Task: estimate the HSE result for a Pb atom occupying a Bi lattice site (Pb_Bi) in Bi2S6O21 (P-1) (site 2i at 0.08 0.09 0.26) (remark: further charges may be stable).
Answer: charge-state transition level (-1/+1) referenced to the VBM 0.75 eV and charge-state transition level (-1/+1) under the CBM 5.26 eV

Q: What does HSE give for a Mg atom occupying a Zn lattice site neighboring a Na atom occupying a Zn lattice site (Mg_Zn–Na_Zn) in wurtzite zinc monoxide (remark: a level of Mg_Zn–Na_Zn(0) may be missing)?
A: The charge-state transition level (-1/0) referenced to the VBM is 0.08 eV and the charge-state transition level (-1/0) under the CBM is 2.45 eV.